According to HSE06, La5Ag4Al(101) surface (P4/mmm) (11.0 Å slab) has a workfunction of 3.02 eV.
According to PBEsol, a sheet of PtNb2S6 has a workfunction of 5.55 eV.
At the HSE06 level, V3Mo(100) surface (Immm) (9.0 Å slab) shows a workfunction of 3.74 eV.
At the TM level, La2Pd2Sn(100) surface (P4/mbm) (7.8 Å slab) shows a workfunction of 2.75 eV.
At the r2SCAN+SOC level, ZrCu2Si2(100) surface (I4/mmm) (11.2 Å slab) shows a workfunction of 4.70 eV.
According to HSE06, a (0001) thin film of Ti4In3 (~12 Å thick ({0001} of the parent hexagonal lattice), outermost In replaced by Mg) (remark: doubtful) has a workfunction of 4.02 eV.
According to PBEsol, the (110) surface plane of niobium monoxide (NbO) (Pm-3m) (9.9 Å slab) has a workfunction of 3.21 eV.
At the LDA level, Y3AlN(110) surface (Cmcm) (13.6 Å slab) shows a workfunction of 2.92 eV.
According to optB88-vdW, ordered WSi1.5Ge0.5(010) surface (Amm2) (9.1 Å slab) has a workfunction of 4.58 eV.
According to r2SCAN+D3(BJ), TaMoN(010) surface (Cm) (4.4 Å slab) has a workfunction of 3.66 eV.
According to N12, MgScPt(10-10) surface (P-62m) (18.4 Å slab) has a workfunction of 3.11 eV.
According to HSE06, AgCu8(0001) surface (R-3) (6.3 Å slab) (remark: doubtful) has a workfunction of 4.58 eV.